First-principles data

The (201) surface of CaPdAl6 (P4/mmm) was studied in r²SCAN, where its surface formation energy equals 1.2 J/m^2.
Within RPA on RPBE's orbitals, for r2SCAN+rVV10's lowest face, ScNbC2 (R-3m, rhombohedral) is found to have a surface energy in the random phase approximation of 1.80 J/m^2.
The (100) surface plane of Hf2Ta4Rh7GeSb5Te (P1, triclinic) was studied in r²SCAN (remark: may be polar), where its surface formation energy equals 1.6 J/m^2.
Hf3TaWSi3N (P-31m, trigonal) was studied in PBEsol, where its G equals 137 GPa and its modulus of elasticity in tension equals 339 GPa.
Within r2SCANh, Ca16La7BeSb8O48 (P1, triclinic) is found to have a ΔE_f of -2.8 eV/atom.
Within r²SCAN, Ti3Os2Cd2 (I4/mmm, tetragonal) is found to have a mean atomic volume of 17 A^3/atom.
Within r²SCAN, Mn2Al (I4/mmm) is found to have a G of 76 GPa and a modulus of elasticity in tension of 177 GPa.
Within r²SCAN, Na3Sc8Zr3S16 (P63/mmc, hexagonal) is found to have a compression modulus of 66 GPa.
The (100) surface plane of BiHf3Si3BO16 (P-4m2, tetragonal) was studied in r2SCAN+rVV10, where its ionization energy (IE) calculated with a semilocal XC functional equals 7.91 eV and its electron affinity at the semilocal level equals 6.85 eV.
Zr6C3Bi2H4 (R-3m) was studied in r²SCAN, where its volumetric mass density equals 7.48 g/cm3, its formation energy ΔE_cp relative to the most competing phases equals 0 meV/atom, its cohesive energy equals 5.55 eV/atom and its N(E_F) equals 0.22 per eV per atom.
Ra2P2S6 (R-3m, rhombohedral) was studied in HSE06, where its theoretical E_g^dir equals 3.35 eV.
Within r2SCAN+U+rVV10, Ti4Ge7MoF32 (Pm, monoclinic) is found to have a mean atomic volume of 15 A^3/atom.